Calculated properties

amorphous Si3N4 with 4.3 NH2 and 4.3 NH per nm², N atom (bonded to 2 C and Ti; one of 3 alike) of intact adsorbed Ti(NMe2)4, coverage 0.86 per nm²; HSE06 ΔSCF on r2SCAN+rVV10 geometries (remark: not checked against measurements; one small patch, and a learned potential made the glass; the surface is metastable, as it has a lower form; partly dissociated, with a bond stretched by over 18%; a bond of the surface opens); N 1s core-level shift (CLS) referenced to N bonded to 2 C and Ti in a free Ti(NMe2)4 molecule: -0.48 eV
α-cristobalite SiO2(101) with 4.9 single silanols per nm², N atom (in C16H41N4Nb; bonded to H, 2 C and Nb; donating an H bond to O; N-C 1.48 to 1.50 Å, N-Nb 2.29 Å) of reacted Nb(NtBu)(NEt2)3 (turned into C16H41N4Nb (with H2 from the slab, on O)), coverage 0.61 per nm²; PBEsol ΔSCF on r2SCAN+rVV10 geometries (remark: not checked against measurements; other products may be lower); core-level N 1s binding-energy shift (relative to N bonded to 2 C and Nb in gaseous Nb(NtBu)(NEt2)3): 2.04 eV
clean W(110) surface, N atom (in C8H23N4Ti; bonded to 2 C and Ti) of reacted Ti(NMe2)4 (split into C8H23N4Ti (on W) and H (on W)), coverage 0.88 per nm²; r2SCAN ΔSCF on r2SCAN+rVV10 geometries (remark: not checked against measurements; other products may be lower; the hole is probably overscreened in this small cell; a charge-transfer final state, so the main line may lie higher); N 1s core-electron binding energy shift (ΔCEBE) referenced to N attached to 2 C and one Ti in gaseous Ti(N(CH3)2)4 after addition of the work function of the surface without adsorbates: 0.32 eV; final-state (screening) part of the N 1s shift (relative to N bonded to 2 C and Ti in gaseous Ti(NMe2)4, after adding the adsorbate-free surface's work function): -1.79 eV
SiO₂ film on Si₃N₄, N atom (bonded to 3 Si at 1.69 to 1.78 Å; 2.9 Å from the defect's centre; 6.5 Å into the amorphous Si3N4 from the interface) at an N vacancy (charge -1; 4.6 Å into the amorphous Si3N4 from the interface) in a stack; r2SCAN ΔSCF on HSE06 geometries (remark: atoms' shifts narrowly missed their lab check; one small model of the interface); ΔBE(N 1s) vs. the interior mean of defect-free amorphous Si₃N₄: -1.34 eV
amorphous Al2O3 with 7.2 F per nm², N atom (bonded to 3 Si, and to Al of the surface) of intact adsorbed trisilylamine, coverage 0.90 per nm²; HSE06 ΔSCF on r2SCAN+rVV10 geometries (remark: not checked against measurements; one small patch, and a learned potential made the glass; the surface is metastable, as it has a lower form); EB(N 1s) − EB(N 1s of N bonded to 3 Si in gas-phase SiH₃(NSi₂H₆)): 1.47 eV
Mo(110) slab with a p(2×1) array of O adatoms in threefold-coordinated hollows (½ monolayer), N atom (in C9H17HfN2; bonded to 2 C and Hf, and to Mo of the surface) of reacted HfCp(NMe2)3 (split into C9H17HfN2 (on Mo and O) and C2H6N (on Mo)), coverage 0.89 per nm²; RPBE ΔSCF on r2SCAN+rVV10 geometries (remark: not checked against measurements; other products may be lower); N 1s XPS chemical shift vs. gas-phase Hf(C5H5)[N(CH3)2]3 (N bonded to 2 C and Hf) after adding the surface's pre-adsorption work function: 0.23 eV
gallium nitride GaN, B–H defect pair (B_{Ga}–Hᵢ), charge +1, atom: N with 1 H at 1.01 Å and 3 Ga at 1.94 to 1.95 Å, 1.0 Å from the defect; PBEsol ΔSCF on r2SCAN geometries (remark: such values missed their lab check); N 1s BE shift vs. pristine crystal: 0.94 eV
1 ML H(fcc)/Ru(0001), N atom (bonded to H, and to 3 Ru of the surface) of intact adsorbed NH, coverage 0.99 per nm²; RPBE ΔSCF on r2SCAN+rVV10 geometries (remark: not checked against measurements; at best metastable, as a reacted form is lower; a bond of the surface opens); shift in N 1s core ionisation energy (binding energy plus adsorbate-free surface work function) relative to nitrogen attached to 3 H in NH₃ gas: -3.15 eV
wurtzite AlN (space group P63mc), Mo on Al's site, charge +3, atom: N with 1 Mo at 1.87 Å and 3 Al at 2.02 Å, 1.9 Å from the defect; PBEsol ΔSCF on r2SCAN geometries (remark: such values missed their lab check); N 1s BE shift vs. pristine crystal: 2.73 eV
(0001) Al₀.₂₅Ga₀.₇₅N capped with Al₂O₃, N atom (bonded to 1 H at 1.02 Å and 3 Al at 1.92 to 1.93 Å; 1.1 Å into the Al0.25Ga0.75N from the interface at the N face (000-1) of Al0.25Ga0.75N) in a stack; PBEsol ΔSCF on HSE06 geometries (remark: atoms' shifts narrowly missed their lab check; one small model of the interface; the glass has partly ordered); N 1s core-electron binding energy shift (ΔCEBE), with the Al₀.₂₅Ga₀.₇₅N interior average set to zero: 0.63 eV; initial-state contribution to the N 1s core-level shift relative to the mean line inside the Al₀.₂₅Ga₀.₇₅N: -0.24 eV; final-state contribution to the N 1s core-level shift relative to the mean line inside the Al₀.₂₅Ga₀.₇₅N: 0.87 eV
amorphous InGaZnO₄ bearing 6.9 OH groups per square nanometer, N atom (in C11H24N3Zr; bonded to 2 C and Zr) of reacted ZrCp(NMe2)3 (turned into C11H24N3Zr (with H from the slab, on Ga and O)), coverage 0.86 per nm²; r2SCAN ΔSCF on r2SCAN+rVV10 geometries (remark: not checked against measurements; one small patch, and a learned potential made the glass; the surface is metastable, as it has a lower form; other products may be lower); N 1s core-level shift relative to N bonded to 2 C and Zr in gas-phase ZrCp(NMe2)3: 0.51 eV; initial-state part of the N 1s shift (relative to N bonded to 2 C and Zr in gaseous ZrCp(NMe2)3): 1.38 eV; final-state (screening) part of the N 1s shift (relative to N bonded to 2 C and Zr in gaseous ZrCp(NMe2)3): -0.87 eV
cuprite (Cu₂O), N–vacancy defect pair (N_{O}–V_{O}), charge -1, atom: N with 4 Cu at 1.81 Å, part of the defect; HSE06 ΔSCF on r2SCAN geometries (remark: such values missed their lab check); N 1s binding energy minus that of nitrogen substituting for oxygen in charge state -1: 0.13 eV
bare NiAl(110), N atom (bonded to 2 H and N) of intact adsorbed N2H4, coverage 1.08 per nm²; PBEsol ΔSCF on r2SCAN+rVV10 geometries (remark: not checked against measurements); N 1s binding energy shift with respect to N bound to 2 H and another N in gaseous N₂H₄ (adsorbate-free surface's work function added): -1.45 eV
OH- and H-passivated Si(100)-2×1 (one of each per dimer, OH lining one side of the row and H the other), N atom (in C9H24HfN3; bonded to 2 C and Hf; one of 3 alike) of the adsorbed product of the step O-H* + Hf(NEtMe)4 → O-Hf(NEtMe)3* + HNEtMe, coverage 0.85 per nm²; PBEsol ΔSCF on r2SCAN+rVV10 geometries (remark: not checked against measurements; the product may have lower forms); binding-energy offset of the N 1s photoemission line from that of N bonded to one Hf and 2 C in Hf(NMeEt)4 gas: -0.35 eV
clean Al(111) surface, N atom (bonded to 2 H, and to 2 Al of the surface) of intact adsorbed NH2, coverage 0.91 per nm²; r2SCAN ΔSCF on r2SCAN+rVV10 geometries (remark: not checked against measurements); shift in N 1s core ionisation energy (binding energy plus adsorbate-free surface work function) relative to nitrogen attached to 3 H in NH₃ gas: -2.68 eV; initial-state N 1s binding energy shift (vs. N bound to 3 H in gaseous NH₃, work function of the adsorbate-free surface added): 1.46 eV; N 1s binding-energy shift due to final-state effects, relative to nitrogen bonded to 3 hydrogen atoms in gaseous NH₃, after adding the work function of the surface without adsorbates: -4.14 eV
pseudomorphic Al₀.₂₅Ga₀.₇₅N layer on a GaN(0001) substrate, N atom (bonded to 1 H at 1.00 Å and 3 Ga at 1.95 Å; bonded to the added H; 6.4 Å into the GaN from the interface at the N face (000-1) of GaN) at interstitial H (charge +1; 5.4 Å into the GaN from the interface at the N face (000-1) of GaN) in a stack; HSE06 ΔSCF (remark: atoms' shifts narrowly missed their lab check; one small model of the interface; the alloy is an ordered stand-in); N 1s XPS chemical shift relative to the average binding energy inside defect-free GaN: 1.26 eV
clean Ir(111) surface, N atom (bonded to 2 C and Hf; one of 2 alike) of intact adsorbed Hf(NMe2)4, coverage 0.98 per nm²; RPBE ΔSCF on r2SCAN+rVV10 geometries (remark: not checked against measurements); N 1s core-level shift relative to N bonded to 2 C and Hf in gas-phase Hf(NMe2)4 (adsorbate-free surface's work function added): -0.11 eV
p(2×2) asymmetric-dimer reconstruction of clean Ge(100), N atom (in C6H18HfN3; bonded to 2 C and Hf, and to Ge of the surface) of the adsorbed product of the step Hf(NMe2)4 → Hf(NMe2)3* + NMe2*, coverage 0.78 per nm²; r2SCAN ΔSCF on r2SCAN+rVV10 geometries (remark: not checked against measurements; the product may have lower forms); N 1s core-level shift with respect to N bound to 2 C and Hf in gas-phase Hf(NMe2)4: 0.94 eV; initial-state (IS) shift of the N 1s core-electron binding energy from that of N attached to 2 C and Hf in gaseous Hf[N(CH₃)₂]₄: 2.92 eV; final-state (FS) term of the N 1s CLS vs. N coordinated by 2 C and Hf in a free TDMAH molecule: -1.98 eV
Al2O3 on GaN(0001), N atom (bonded to 1 H at 1.01 Å and 3 Ga at 1.96 to 1.97 Å; bonded to the added H; 1.3 Å into the GaN from the interface at the N face (000-1) of GaN) at interstitial H (charge +1; 2.3 Å into the GaN from the interface at the N face (000-1) of GaN) in a stack; r2SCAN ΔSCF on HSE06 geometries (remark: atoms' shifts narrowly missed their lab check; one small model of the interface; the glass has partly ordered); N 1s XPS chemical shift relative to the average binding energy inside defect-free GaN: 0.91 eV
hydroxylated monoclinic ZrO2(-111), with 4.5 bridging OH per nm², N atom (in C6H18HfN3; bonded to 2 C and Hf) of the adsorbed product of the step O-H* + Hf(NMe2)4 → O-Hf(NMe2)3* + HNMe2, coverage 0.75 per nm²; PBEsol ΔSCF on r2SCAN+rVV10 geometries (remark: not checked against measurements; the product may have lower forms); N 1s core-level shift with respect to N bound to 2 C and Hf in gas-phase Hf(NMe2)4: -0.69 eV
clean Rh(111) surface, N atom (in H3N2; bonded to H and N, and to 2 Rh of the surface) of the adsorbed product of the step N2H4 → NHNH2* + H* (N2H4 dissociates at a bond to H), coverage 1.01 per nm²; RPBE ΔSCF on r2SCAN+rVV10 geometries (remark: not checked against measurements; the product may have lower forms); N 1s binding energy shift with respect to N bound to 2 H and another N in gaseous N₂H₄ (adsorbate-free surface's work function added): -1.65 eV
monoclinic Ga₂O₃, Ge–N defect pair (Ge_{Ga}–N_{O}), charge 0, on the Ga site with 4 O at 1.84 to 1.87 Å and the O site with 4 Ga at 1.87 to 2.07 Å, atom: N with 1 Ge at 1.79 Å and 3 Ga at 1.98 to 2.03 Å, part of the defect; HSE06 ΔSCF on r2SCAN geometries (remark: such values missed their lab check); N 1s binding energy minus that of nitrogen substituting for oxygen in charge state -1: 0.98 eV
bare Co(0001), N atom (in H5NSi3; bonded to 3 Si, and to Co of the surface) of reacted trisilylamine (split into H8NSi3 (on Co) and H (on Co)), coverage 1.19 per nm²; PBEsol ΔSCF on r2SCAN+rVV10 geometries (remark: not checked against measurements; other products may be lower); shift in N 1s core ionisation energy (binding energy plus adsorbate-free surface work function) relative to nitrogen attached to 3 Si in SiH₃(NSi₂H₆) gas: -1.51 eV
pristine TiN(100), N atom (bonded to 2 H and C, and to Ti of the surface) of intact adsorbed aniline, coverage 0.86 per nm²; PBEsol ΔSCF on r2SCAN+rVV10 geometries (remark: not checked against measurements); core-level N 1s binding-energy shift (relative to N bonded to 2 H and C in gaseous aniline, after adding the adsorbate-free surface's work function): -1.28 eV